Crystal & Symmetry & Theory & Volume [Å³ per atom] \\
\hline
Bi4As2S3 & P-3m1 & r2SCAN+rVV10 & 27.1 \\